First-principles data

PtAgCu8Al2 (P1), lithium-for-silver substitution (Li(Ag)), 1 in 4 by DFT-PBEsol -> density of states within about 0.4 eV of the Fermi level 0.278 states/eV per atom
Cr2NbMoN4 (P3m1), C substituting for N (next to 3 Cr and 3 Nb), 1 in 16 by AM05 -> density of states within about 0.4 eV of the Fermi level 0.507 states/eV per atom
Ca2MnPd9 (P4/mmm), neutral Pd vacancy (site 4 of 4), 24-atom cell by DFT-PBEsol -> density of states within about 0.4 eV of the Fermi level 0.767 states/eV per atom, spin polarisation near the Fermi level 0.13 %, net spin moment of the cell 8.739 μB, largest spin moment on one atom 3.921 μB
Ba2Pt5Ga4 (Fmmm), neutral vacancy on the platinum sublattice (V(Pt)) (site 1 of 3), 33-atom cell by r²SCAN+SOC -> density of states within about 0.4 eV of the Fermi level 0.384 states/eV per atom